the reaction SiCl2CH3* → CH3* + SiCl2* on Cu(111)
functional: optB88-vdW//rev-vdW-DF2
remark: not checked against measurements
ΔE$_{rxn}$ (species adsorbed separately): 1.02 eV

CH$_3$ transfer from adsorbed Si(CH$_3$)(OC(CH$_3$)(CHC(CH$_3$)(O))) to the Co(0001) surface leaving adsorbed SiOC(CH$_3$)(CHC(CH$_3$)(O))
functional: harmonic transition-state theory on optB88-vdW//rev-vdW-DF2
remark: the same calculation in rev-vdW-DF2 missed its lab check on barriers
log₁₀ of the forward rate constant k$_f$ (s⁻¹) at 200 °C: -5.0
log₁₀ of the forward rate constant k$_f$ (s⁻¹) at 300 °C: -1.9
log₁₀ of the forward rate constant k$_f$ (s⁻¹) at 400 °C: 0.4
log10 of the reverse rate constant in s⁻¹ at 300 °C, per site at unit coverages: 4.1

freestanding (211)-oriented antipolar Pbca ZrO$_2$ thin film with a thickness of 2 cation layers, indexed with a = 10.1 Å, b = 5.3 Å, c = 5.1 Å, no adsorbates
functional: r2SCAN+rVV10
remark: not checked against measurements; it may have no barrier to the lower form; only metastable; the k-mesh can miss a band edge
E$_{vac}$ − E$_{CBM}$(bulk) averaged over both faces: 2.96 eV

amorphous InGaZnO$_4$ generated with a cooling rate of 270 K/ps, O atom (neighbours Ga at 1.91 Å (which has 4 O), Ga at 1.94 Å (5 O), In at 2.17 Å (4 O); 3.69 Å from the defect) at interstitial H (charge -1; as H on metal; nearest metals In at 1.8 Å, Zn at 2.1 Å, In at 2.8 Å, Ga at 3.1 Å and Zn at 3.3 Å)
functional: LAK on r2SCAN geometries
remark: such values missed their lab check; a learned potential made the glass; usually not the lowest form at this charge; includes a lasting rearrangement of the glass
electric quadrupole coupling constant C_Q of the O-17 nucleus: 5.21 MHz
electric field gradient asymmetry parameter: 0.50

gaseous SiF(OMe)3, name: fluorotrimethoxysilane
functional: ωB97M-V//ωB97X-D3(BJ)
remark: not checked against measurements
vertical ionization energy: 10.93 eV
AIE: 10.01 eV

α-AlF3 (space group R-3c), interstitial C
functional: G₀W₀@r2SCAN + r2SCAN relaxation energies
remark: a lower state may be missing; an unsure finite-size correction; the host's gap may be too narrow; not converged with the cell's size; not checked against measurements
charge-state transition level (+/2+) referenced to the VBM: 6.29 eV

bixbyite In$_2$O$_3$, Cu$_{\mathrm{In}}$ defect, In site with S$_6$ symmetry, charge state +2, free-carrier scattering neglected, defect concentration 1 × 10²⁰ cm⁻³
functional: r2SCAN + T-matrix and Boltzmann transport
remark: this method missed its lab check on dopants that give free carriers; sensitive to a small gap between the defect's levels
phonon thermal conductivity at room temperature with the defect's mass mismatch but unchanged force constants: 13.1 W m-1 K-1

pre-reaction complex of the gas-phase ligand exchange MoCl$_4$ + SiH$_2$I$_2$ → MoCl$_3$I + SiH$_2$ClI, triplet spin state
functional: ωB97X-D3(BJ)
Si-Cl bond distance (bond that forms during the reaction): 3.38 Å
Mayer bond order of the Si–Cl bond formed in the reaction: 0.05

reaction Mo((CH3)3CN)2(N(CH3)2)2(g) + 12 HCOOH(g) → Mo(s) + 24 CO(g) + 27 H2(g) + 2 N2(g)
functional: ωB97M-V with measured sublimation enthalpies
remark: this method missed its lab check
change in enthalpy on reaction, ΔH, at 298 K: 21.53 eV

IrCl$_2$* + H* → IrCl* + HCl* on the Si-terminated IrSi(011) surface (b < a < c)
functional: optB88-vdW//rev-vdW-DF2
remark: this method puts whole depositions too far uphill
ΔE$_{rxn}$ (species adsorbed separately): 0.71 eV

amorphous mixed oxide of indium, gallium and zinc in the atomic proportions 2:1:3, O atom (bonded to 2 In and 1 Ga; 3.80 Å from the defect) at an O vacancy (charge +2; the missing O was bonded to 1 In, 1 Ga and 2 Zn; nearest metals Zn at 2.1 Å, Zn at 2.2 Å, In at 2.4 Å, Ga at 2.5 Å and In at 3.0 Å)
functional: DFT (r2SCAN)
remark: such values missed their lab check; a learned potential made the glass
electric quadrupole coupling constant C_Q of the O-17 nucleus: 5.03 MHz
electric field gradient asymmetry parameter: 0.56

glassy Si$_4$O$_5$N$_2$, one HCl molecule, at rest in the deepest energy well of a single cell, centered 3.09 Å from the closest atom of the undisturbed matrix, with a closest contact of 1.89 Å between H and O
functional: r2SCAN+rVV10
remark: a learned potential made the glass; for the intact gas, which may also react with the glass
highest harmonic frequency from the guest-only partial Hessian: 2680 cm^-1
rigid-host harmonic frequency ω of guest mode 2 (in descending order of frequency): 450 cm^-1
3rd highest harmonic frequency from the guest-only partial Hessian: 400 cm^-1
ω$_{harm}$ of the guest (4th highest mode, fixed host): 130 cm^-1
ω$_{harm}$ of the guest (5th highest mode, fixed host): 70 cm^-1
ω$_{harm}$ of the guest (6th highest mode, fixed host): 30 cm^-1

Pca2₁ HfO$_2$ with La on 3.12% and Ta on 3.12% of the cation sites, 0 GPa, Hf$_{30}$LaTaO$_{64}$ quasirandom supercell, single configuration
functional: r2SCAN+rVV10
⟨Z*⟩ of La: 4.33 e
⟨Z*⟩ of Hf: 5.21 e
⟨Z*⟩ of Ta: 6.19 e
⟨Z*⟩ of O: -2.61 e

gaseous WOF4, 10 Pa in 100 Pa of N2
functional: unimolecular rate theory on ωB97M-V//PBE0-D3(BJ)
remark: this method missed its lab check on main-group rates
log₁₀ k$_{uni}$,tot (s⁻¹), upper bound for one-step decomposition at T = 100 °C: -55.3
log₁₀ k$_{uni}$,tot (s⁻¹), upper bound for one-step decomposition at T = 200 °C: -39.7
log₁₀ k$_{uni}$,tot (s⁻¹), upper bound for one-step decomposition at T = 300 °C: -29.6
log₁₀ k$_{uni}$,tot (s⁻¹), upper bound for one-step decomposition at T = 400 °C: -22.5

the gas-phase dissociative electron attachment e⁻ + C2H5F → CH2FCH2 + H⁻, parent molecule: fluoroethane
functional: CCSD(T)//ωB97X-D3(BJ)
remark: not checked against measurements
0 K thermochemical limit for the reaction: 3.64 eV

exchange reaction SnCl$_2$(g) + AlH$_3$(g) → SnHCl(g) + AlH$_2$Cl(g)
functional: r2SCAN-D4//ωB97X-D3(BJ)
remark: not checked against measurements
enthalpy change of the reaction at 298 K: -12.8 kJ mol⁻¹

oxygen vacancy (V_O) close to the interface between amorphous HfO$_2$ and amorphous InGaZn$_4$O$_7$, 0.6 Å into the amorphous InGaZn4O7 from interface 1, total charge 0, reaction: the O vacancy + H2 → 2 H on its cations
functional: DFT (r2SCAN)
remark: one path at one site in one model; the H2 is bound to the site; the products have a lower arrangement; not checked against measurements
E$_a$,rev: 1.36 eV

the aqueous cleavage of the Si-Si bond of SiH2(OH)-Si(OH)3 (a cluster model of silicon) by water, 3 further explicit waters, in pure water, an alternative to the lowest path found, associative path
functional: ωB97M-V/C-PCM//B3LYP-D4
remark: this method missed its lab check
Δ‡G at 25 °C (greatest increase from the reactants or any preceding local minimum): 125.5 kJ mol⁻¹

epitaxial Ir strained to the in-plane lattice of Co(0001)
functional: rev-vdW-DF2
remark: the same calculation in r2SCAN+rVV10 missed its lab check on wetting
energy cost per film atom of growing monolayer 1 from strain-free bulk metal (negative when wetting is favoured): 0.43 eV
differential formation energy per atom of monolayer 2 (reference: unstrained bulk metal): 0.97 eV
differential formation energy per atom of monolayer 3 (reference: unstrained bulk metal): 0.83 eV
difference in surface energy between the 1 ML-covered and clean substrate, film atoms referenced to the bulk metal: 1.30 J/m2
binding energy per atom of the first monolayer relative to free atoms (positive = bound): 7.28 eV
energy per atom to bury the first monolayer beneath the top substrate layer: 0.35 eV

the gas-phase dissociative electron attachment e⁻ + SiH2(OSiMe3) → SiH2⁻ + OSiMe3
functional: r2SCAN-D4//ωB97X-D3(BJ)
remark: not checked against measurements
0 K thermochemical limit for the reaction: 3.26 eV

AlCl3 adsorbate on Si(110) with a complete Si–H termination layer, 0.80 intact molecules per nm²
functional: r2SCAN+rVV10
remark: not checked against measurements; counts from the monomer, though the vapour can be largely dimers
adsorption energy, negative when adsorption is favourable: -0.66 eV

amorphous Al$_2$O$_3$ with 7.2×10¹⁴ OH/cm², reaction MoCl5 → MoCl4* + Cl* at a full inhibitor layer of ethanol (bound by EtOH + OH* → C2H5O* + H2O; 5.4 per nm²), less one molecule per cell,, 10 Pa gas pressure, 1.11 nm² cell
functional: transition-state theory on HSE06-D3(BJ)//r2SCAN+rVV10
remark: not checked against measurements; a surface atom is drawn up, over an unknown barrier; from a constrained structure, not a true saddle; one patch of a glass that a learned potential made; the product can fall back, so it assumes a further step that takes 1 s; the slab has a lower form; the true top may be higher; with estimated vibrations
log10 of the net rate per site in s⁻¹ at 250 °C, for this reaction in the absence of competing ones: -14.4
log10 of the net rate per site in s⁻¹ at 400 °C, for this reaction in the absence of competing ones: -13.8
log10 of the net rate per site in s⁻¹ at 550 °C, for this reaction in the absence of competing ones: -13.8

gas-phase reaction BH2(NHMe) → BH3 + HN=CH2
functional: CCSD(T)//PBE0-D3(BJ)
remark: not checked against measurements
reaction enthalpy ΔH$_r$ at T = 298 K: 260.6 kJ mol⁻¹

MoS$_2$, Mo PKA, 2H polytype, bonded to 6 S, 150-atom cell at 0 K, at r2SCAN+rVV10's lattice, kicked about 3° off the line of one of its bonds, towards that neighbour, 3° from pointing at a bonded neighbour, 130° from the c axis, on a line that passes 0.1 Å from the S atom 2.4 Å ahead, one trajectory after a recoil of 17.2 eV
functional: DFT (r2SCAN)
remark: not checked against measurements
excess energy of the relaxed damaged cell over the undamaged cell: 11.01 eV